DFT results

compound  symmetry  case  functional  remark  result
Sr2ZrMnO6  Fm-3m  N substituting for O, 1 in 24  r²SCAN  not the ground state  M$_{tot}$ per cell 11 Bohr magnetons; maximum local spin moment 2.594 Bohr magnetons
SrCa3O4  Pm-3m  Ag substituting for Sr, 1 in 4  WC  -  M$_{tot}$ per cell 1 Bohr magnetons; maximum local spin moment 0.337 Bohr magnetons
FrRb4H5  Immm  O substituting for H (site 1 of 3), 1 in 15  r²SCAN+D4  -  M$_{tot}$ per cell 1 Bohr magnetons; maximum local spin moment 0.831 Bohr magnetons
iron digermanide (FeGe$_2$)  P4$_2$/mnm  neutral Ge vacancy, calculated in a cell of 24 atoms  PBEsol  doubtful: the moment doesn't fit the electron count, so bands are partly filled on this k-mesh  M$_{tot}$ per cell 1.333 Bohr magnetons; maximum local spin moment 0.826 Bohr magnetons
Ru$_3$Rh  P$\bar{6}$m2  Co incorporated on the Rh sublattice (site 2 of 2), with 11.1% cobalt  PBEsol  doubtful  M$_{tot}$ per cell 0.674 Bohr magnetons
Rb2As2SSe3  P1  Pb substituting for As (site 1 of 2), 1 in 8  LDA  -  M$_{tot}$ per cell 1 Bohr magnetons; maximum local spin moment 0.262 Bohr magnetons
K2PbCr2O8  R-3m  neutral Pb interstitial, 26-atom cell  mTASK  -  M$_{tot}$ per cell 2 Bohr magnetons; maximum local spin moment 1.110 Bohr magnetons
potassium calcium trichloride (KCaCl$_3$)  Cmcm  neutral Cl vacancy (site 1 of 2), calculated in a cell of 30 atoms  LDA  -  M$_{tot}$ per cell 1 Bohr magnetons; maximum local spin moment 0.348 Bohr magnetons
LiCd2GaS4  I-42m  neutral Cd vacancy, 32-atom cell  LDA  -  M$_{tot}$ per cell 1.908 Bohr magnetons; maximum local spin moment 0.199 Bohr magnetons
MgTa2O6  P42/mnm  Co substituting for Mg, 1 in 4  r²SCAN  -  M$_{tot}$ per cell 3 Bohr magnetons; maximum local spin moment 2.639 Bohr magnetons
Sr$_2$NiZn$_2$P$_3$  P6$_3$/mmc  Au incorporated on the Zn sublattice, 1 out of 12  PBEsol  doubtful: two programs disagree under PBEsol  M$_{tot}$ per cell 0.555 Bohr magnetons
Sc5In3N8  Fmm2  neutral Sc vacancy (site 4 of 4), 32-atom cell  r²SCAN  doubtful: the moment doesn't fit the electron count, so bands are partly filled on this k-mesh  M$_{tot}$ per cell 2.612 Bohr magnetons; maximum local spin moment 0.266 Bohr magnetons
MgNiP2O7  C2  S substituting for O (site 1 of 4), 1 in 21  GAM  -  M$_{tot}$ per cell 6 Bohr magnetons; maximum local spin moment 1.630 Bohr magnetons
Ga$_3$Al$_5$N$_4$P$_4$  Pm  neutral P vacancy (site 1 of 4), calculated in a cell of 32 atoms  PBEsol  doubtful  M$_{tot}$ per cell 0.496 Bohr magnetons; maximum local spin moment 0.050 Bohr magnetons
CaLa$_2$ZrO$_6$  R3  Hf incorporated on the La sublattice (site 2 of 2), 1 out of 6  AM05  -  M$_{tot}$ per cell 1 Bohr magnetons; maximum local spin moment 0.161 Bohr magnetons
niobyl arsenate (NbAsO$_5$)  P4/n  Sn incorporated on the Nb sublattice, 1 out of 4  r²SCAN+rVV10  -  M$_{tot}$ per cell 1 Bohr magnetons; maximum local spin moment 0.744 Bohr magnetons
cubic yttrium sesquioxide  -  As incorporated on the O sublattice, 1 out of 24  BEEF-vdW  -  M$_{tot}$ per cell 0.999 Bohr magnetons; maximum local spin moment 0.251 Bohr magnetons
Mg$_2$Cd$_3$S$_4$Te  R3m  neutral Mg vacancy (next to 1 S and 3 Te), calculated in a cell of 40 atoms  r²SCAN  doubtful  M$_{tot}$ per cell 0.222 Bohr magnetons; maximum local spin moment 0.055 Bohr magnetons
SrCuF$_4$  I4/mcm  neutral Cu vacancy, calculated in a cell of 24 atoms  PBEsol  -  M$_{tot}$ per cell 3 Bohr magnetons; maximum local spin moment 1.112 Bohr magnetons
stannite-type Cu$_2$ZnGeTe$_4$  -  Co incorporated on the Zn sublattice, 1 out of 4  r²SCAN  doubtful: the moment doesn't fit the electron count, so bands are partly filled on this k-mesh  M$_{tot}$ per cell 2.853 Bohr magnetons; maximum local spin moment 2.211 Bohr magnetons
Al₂MnWO₈  Cmmm  neutral Al antisite on the W site (Al_W), 48 atoms per supercell  LDA  doubtful: the moment doesn't fit the electron count, so bands are partly filled on this k-mesh  M$_{tot}$ per cell 9.105 Bohr magnetons; maximum local spin moment 2.443 Bohr magnetons
KMgCuS$_2$  P2/c  neutral Mg vacancy, calculated in a cell of 40 atoms  PBEsol  -  M$_{tot}$ per cell 2 Bohr magnetons; maximum local spin moment 0.146 Bohr magnetons
Bi$_2$Se$_2$ClI  P3m1  S incorporated on the I sublattice, 1 out of 4  mTASK  -  M$_{tot}$ per cell 1.005 Bohr magnetons; maximum local spin moment 0.274 Bohr magnetons
Sr3ScCrO6  R-3c  Ba substituting for Sr, 8.33% Ba  MGGAC  not the ground state  M$_{tot}$ per cell 12 Bohr magnetons; maximum local spin moment 2.782 Bohr magnetons